Compound; Space group; Case; Functional; Remark; Volume [Å³ per atom]
tetragonal NbV₃; P4/mmm, #123; -; r2SCAN; -; 14.5
rhombohedral BiCu₂KCl₆; R-3, #148; -; r2SCAN; -; 28.9
Mg2CoZn2Cu; C2/m; -; r2SCAN+rVV10; -; 14.2
tetragonal ordered Mg₀.₄Zn₀.₆O; I4/mmm, #139; +3% biaxial strain in the (001) plane; rigid-ion Morse (force field); -; 9.6
AlBN2; Pc; +1% uniaxial strain along [001]; rev-vdW-DF2; -; 9.1
GaSb; -; +3% biaxial strain in the (110) plane; HSE06; -; 30.3
monoclinic Hf₃S₂Se₂Te₂; C2/m, #12; -; rev-vdW-DF2; -; 26.7
monoclinic RuLa₂KO₆; C2/m, #12; -; r2SCAN; not the ground state; 15.0